Q: What does LAK on r2SCAN geometries give for an In atom (bonded to 5 O; 3.43 Å from the defect) at an O vacancy (charge +2; the missing O was bonded to 1 In and 2 Ga; nearest metals Ga at 1.9 Å, Ga at 2.1 Å, In at 2.4 Å, In at 3.4 Å and In at 3.6 Å) in amorphous indium gallium oxide with an atomic In:Ga ratio of 1:1 (remark: such values missed their lab check, which had only other elements; a learned potential made the glass)?
A: The quadrupole coupling C_Q of ¹¹⁵In is -177 MHz.

Task: estimate the LAK on r2SCAN geometries result for an In atom (bonded to 5 O; 3.94 Å from the defect) at an O vacancy (charge +2; the missing O was bonded to 1 In, 1 Ga and 2 Zn; nearest metals Ga at 2.0 Å, Zn at 2.1 Å, Zn at 2.5 Å, In at 2.7 Å and Ga at 3.5 Å) in amorphous InGaZnO_x (In/Ga/Zn molar ratio 1/3/2) (remark: such values missed their lab check, which had only other elements; a learned potential made the glass; includes a lasting rearrangement of the glass).
Answer: quadrupole coupling C_Q of ¹¹⁵In 199 MHz

Task: estimate the r²SCAN result for an In atom (bonded to 6 O at 2.12 to 2.39 Å) in amorphous In-Ga oxide (In:Ga = 1:2) (defect-free, quenched sample 3) (remark: such values missed their lab check, which had only other elements; a learned potential made the glass; the sign means little, as η is near 1).
Answer: quadrupole coupling C_Q of ¹¹⁵In 139 MHz and field-gradient asymmetry η 0.99

Q: What does HSE06 on r2SCAN geometries give for an In atom (bonded to 6 O; 3.57 Å from the defect) at an O vacancy (charge +2; the missing O was bonded to 2 Ga and 2 Zn; nearest metals Ga at 2.1 Å, Zn at 2.2 Å, Zn at 2.3 Å, Ga at 2.4 Å and In at 3.4 Å) in melt-quenched amorphous InGaZnO$_4$ (quench rate 3 K/ps) (remark: such values missed their lab check, which had only other elements; a learned potential made the glass; the sign means little, as η is near 1)?
A: The quadrupole coupling C_Q of ¹¹⁵In is 273 MHz.

Task: estimate the HSE06 on r2SCAN geometries result for an In atom (bonded to 5 O; 2.50 Å from the defect) at interstitial H (charge -1; as H on metal; nearest metals Ga at 1.5 Å, In at 2.5 Å, Ga at 2.6 Å, Ga at 3.1 Å and In at 3.4 Å) in amorphous indium gallium oxide with an atomic In:Ga ratio of 2:1 (remark: such values missed their lab check, which had only other elements; a learned potential made the glass; usually not the lowest form at this charge; includes a lasting rearrangement of the glass).
Answer: quadrupole coupling C_Q of ¹¹⁵In 401 MHz

Q: What does r²SCAN give for an In atom (bonded to 6 O; 3.65 Å from the defect) at an O vacancy holding one H (charge -1; as H on metal; the missing O was bonded to 1 In, 1 Ga and 2 Zn; nearest metals In at 1.7 Å, Zn at 2.1 Å, Zn at 2.2 Å, Ga at 2.6 Å and Ga at 3.5 Å) in amorphous InGaZnO_x (In/Ga/Zn molar ratio 1/1/2) (remark: such values missed their lab check, which had only other elements; a learned potential made the glass; metals trap two of the electrons, and in HSE06 such forms are almost never as stable as charge +1)?
A: The quadrupole coupling C_Q of ¹¹⁵In is 178 MHz and the field-gradient asymmetry η is 0.65.

Task: estimate the LAK on r2SCAN geometries result for an In atom (bonded to 6 O; 3.69 Å from the defect) at an O vacancy holding one H (charge -1; as H on metal; the missing O was bonded to 2 In and 1 Ga; nearest metals Ga at 2.0 Å, In at 2.4 Å, In at 2.4 Å, Zn at 3.1 Å and Ga at 3.1 Å) in amorphous In-Ga-Zn oxide (In:Ga:Zn = 2:1:3) (remark: such values missed their lab check, which had only other elements; a learned potential made the glass; it may ionize in a larger cell; metals trap two of the electrons, and in HSE06 such forms are almost never as stable as charge +1; includes a lasting rearrangement of the glass).
Answer: quadrupole coupling C_Q of ¹¹⁵In 164 MHz

Q: What does r²SCAN give for an In atom (bonded to 5 O at 2.03 to 2.22 Å) in amorphous InGaZnO_x (In/Ga/Zn molar ratio 10/1/1) (quenched, defect-free, sample ID 5) (remark: such values missed their lab check, which had only other elements; a learned potential made the glass)?
A: The quadrupole coupling C_Q of ¹¹⁵In is 200 MHz and the field-gradient asymmetry η is 0.60.

Q: What does r²SCAN give for an In atom (with a share of the trapped electrons; neighbours O at 2.12, 2.15 and 2.21 Å; nearest metal In at 2.99 Å; 1.71 Å from the defect) at an O vacancy with one H 4.0 Å away (charge -1; as H on metal; the missing O was bonded to 4 In; the metals nearest to the vacant site are In at 1.7 Å, In at 1.9 Å, In at 2.0 Å, Zn at 3.7 Å and Ga at 3.8 Å) in amorphous InGaZnO_x (In/Ga/Zn molar ratio 4/1/1) (remark: such values missed their lab check, which had only other elements; a learned potential made the glass; metals trap two of the electrons, and in HSE06 such forms are almost never as stable as charge +1)?
A: The quadrupole coupling C_Q of ¹¹⁵In is -277 MHz and the field-gradient asymmetry η is 0.62.

Q: What does r²SCAN give for an In atom (bonded to 4 O; to 5 O without the defect; 2.99 Å from the defect) at interstitial H (charge -1; as a hydroxyl; nearest metals In at 2.5 Å, In at 2.6 Å, In at 2.8 Å, In at 3.0 Å and In at 3.3 Å) in amorphous indium gallium oxide with an atomic In:Ga ratio of 3:1 (remark: such values missed their lab check, which had only other elements; a learned potential made the glass; it may ionize in a larger cell; metals trap two of the electrons, and in HSE06 such forms are almost never as stable as charge +1)?
A: The quadrupole coupling C_Q of ¹¹⁵In is -121 MHz and the field-gradient asymmetry η is 0.67.

Q: What does LAK on r2SCAN geometries give for an In atom (bonded to 7 O; 3.93 Å from the defect) at an O vacancy (charge 0; the missing O was bonded to 3 In and 1 Zn; nearest metals In at 1.8 Å, Zn at 2.1 Å, In at 2.3 Å, In at 2.3 Å and Ga at 3.3 Å) in amorphous In-Ga-Zn oxide (In:Ga:Zn = 2:1:1) (remark: such values missed their lab check, which had only other elements; a learned potential made the glass; the sign means little, as η is near 1)?
A: The quadrupole coupling C_Q of ¹¹⁵In is 241 MHz.

Task: estimate the r²SCAN result for an In atom (with a share of the trapped electrons; neighbours O at 2.14, 2.17, 2.20, 2.27 and 2.49 Å; nearest metal Ga at 2.68 Å; 2.75 Å from the defect) at interstitial H (charge -1; as a hydroxyl; nearest metals Ga at 2.5 Å, In at 2.7 Å, In at 2.8 Å, In at 3.2 Å and Ga at 3.2 Å) in amorphous InGaZnO_x (In/Ga/Zn molar ratio 1/4/1) (remark: such values missed their lab check, which had only other elements; a learned potential made the glass; metals trap two of the electrons, and in HSE06 such forms are almost never as stable as charge +1).
Answer: quadrupole coupling C_Q of ¹¹⁵In 134 MHz and field-gradient asymmetry η 0.66

Q: What does LAK on r2SCAN geometries give for an In atom (bonded to 6 O; 2.65 Å from the defect) at interstitial H (charge +1; as a hydroxyl; nearest metals Zn at 2.3 Å, Zn at 2.5 Å, In at 2.7 Å, In at 2.7 Å and In at 2.7 Å) in amorphous In-Zn oxide (In:Zn = 1:2) (remark: such values missed their lab check, which had only other elements; a learned potential made the glass)?
A: The quadrupole coupling C_Q of ¹¹⁵In is -206 MHz.

Task: estimate the HSE06 on r2SCAN geometries result for an In atom (bonded to 6 O; 3.92 Å from the defect) at interstitial H (charge -1; as H on metal; nearest metals In at 1.8 Å, In at 2.1 Å, In at 2.8 Å, In at 3.1 Å and In at 3.2 Å) in amorphous indium zinc oxide with an atomic In:Zn ratio of 5:1 (remark: such values missed their lab check, which had only other elements; a learned potential made the glass; usually not the lowest form at this charge; the sign means little, as η is near 1).
Answer: quadrupole coupling C_Q of ¹¹⁵In -216 MHz

Q: What does HSE06 on r2SCAN geometries give for an In atom (bonded to 6 O; to 4 O without the defect; 2.60 Å from the defect) at interstitial H (charge +1; as a hydroxyl; nearest metals Zn at 2.4 Å, Zn at 2.5 Å, In at 2.6 Å, In at 2.9 Å and Zn at 2.9 Å) in amorphous indium zinc oxide with an atomic In:Zn ratio of 1:3 (remark: such values missed their lab check, which had only other elements; a learned potential made the glass; includes a lasting rearrangement of the glass)?
A: The quadrupole coupling C_Q of ¹¹⁵In is -231 MHz.

Q: What does HSE06 on r2SCAN geometries give for an In atom (bonded to 4 O at 2.03 to 2.13 Å) in amorphous indium zinc oxide with an atomic In:Zn ratio of 1:1 (quenched, defect-free, sample ID 6) (remark: such values missed their lab check, which had only other elements; a learned potential made the glass)?
A: The quadrupole coupling C_Q of ¹¹⁵In is -342 MHz.

Task: estimate the LAK on r2SCAN geometries result for an In atom (bonded to 5 O; to 6 O without the defect; 3.51 Å from the defect) at an O vacancy (charge +2; the missing O was bonded to 2 In and 1 Ga; nearest metals Ga at 2.3 Å, In at 2.5 Å, In at 2.6 Å, Zn at 2.9 Å and In at 3.1 Å) in amorphous InGaZnO_x (In/Ga/Zn molar ratio 3/2/1) (remark: such values missed their lab check, which had only other elements; a learned potential made the glass; the sign means little, as η is near 1).
Answer: quadrupole coupling C_Q of ¹¹⁵In 208 MHz

Q: What does r²SCAN give for an In atom (bonded to 5 O; 2.71 Å from the defect) at interstitial H (charge +1; as a hydroxyl; nearest metals In at 2.6 Å, In at 2.7 Å, In at 2.8 Å, In at 2.9 Å and Ga at 3.1 Å) in amorphous InGaZnO_x (In/Ga/Zn molar ratio 4/2/3) (remark: such values missed their lab check, which had only other elements; a learned potential made the glass)?
A: The quadrupole coupling C_Q of ¹¹⁵In is 213 MHz and the field-gradient asymmetry η is 0.59.

Q: What does r²SCAN give for an In atom (bonded to 6 O; 3.58 Å from the defect) at an O vacancy (charge 0; the missing O was bonded to 1 In and 2 Ga; nearest metals In at 1.6 Å, Ga at 1.8 Å, Ga at 2.1 Å, In at 2.9 Å and In at 3.6 Å) in amorphous InGaZnO_x (In/Ga/Zn molar ratio 2/3/1) (remark: such values missed their lab check, which had only other elements; a learned potential made the glass; the sign means little, as η is near 1)?
A: The quadrupole coupling C_Q of ¹¹⁵In is 66 MHz and the field-gradient asymmetry η is 0.95.

Q: What does LAK on r2SCAN geometries give for an In atom (neighbours O at 2.08, 2.12, 2.15 and 2.15 Å; H at 1.85 Å; nearest metal Zn at 3.13 Å; 1.85 Å from the defect) at an O vacancy holding two H (charge 0; as two H on metals; the missing O was bonded to 2 In and 2 Zn; nearest metals Zn at 2.1 Å, In at 2.3 Å, In at 2.5 Å, In at 3.0 Å and Zn at 3.3 Å) in amorphous In-Zn oxide (In:Zn = 2:1) (remark: such values missed their lab check, which had only other elements; a learned potential made the glass; includes a lasting rearrangement of the glass)?
A: The quadrupole coupling C_Q of ¹¹⁵In is 241 MHz and the field-gradient asymmetry η is 0.34.

Task: estimate the LAK on r2SCAN geometries result for an In atom (bonded to 6 O; 3.61 Å from the defect) at an O vacancy (charge +2; the missing O was bonded to 4 In; nearest metals In at 2.2 Å, In at 2.6 Å, In at 2.7 Å, In at 3.1 Å and In at 3.6 Å) in amorphous InGaZnO_x (In/Ga/Zn molar ratio 3/1/1) (remark: such values missed their lab check, which had only other elements; a learned potential made the glass).
Answer: quadrupole coupling C_Q of ¹¹⁵In 148 MHz

Q: What does LAK on r2SCAN geometries give for an In atom (bonded to 5 O; 2.47 Å from the defect) at an O vacancy (charge +2; the missing O was bonded to 2 In, 1 Ga and 1 Zn; nearest metals Ga at 1.6 Å, Zn at 1.9 Å, In at 2.5 Å, In at 2.7 Å and In at 3.3 Å) in amorphous InGaZnO_x (In/Ga/Zn molar ratio 2/1/2) (remark: such values missed their lab check, which had only other elements; a learned potential made the glass; includes a lasting rearrangement of the glass)?
A: The quadrupole coupling C_Q of ¹¹⁵In is 136 MHz.

Task: estimate the r²SCAN result for an In atom (neighbours O at 2.03, 2.09, 2.12 and 2.39 Å; H at 1.80 Å; nearest metal Zn at 3.25 Å; 1.8 Å from the defect) at an O vacancy holding two H (charge 0; as two H on metals; the missing O was bonded to 2 In, 1 Ga and 1 Zn; nearest metals Zn at 2.1 Å, Ga at 2.1 Å, In at 2.2 Å, In at 2.3 Å and In at 3.4 Å) in amorphous InGaZnO_x (In/Ga/Zn molar ratio 5/1/3) (remark: such values missed their lab check, which had only other elements; a learned potential made the glass).
Answer: quadrupole coupling C_Q of ¹¹⁵In -159 MHz and field-gradient asymmetry η 0.49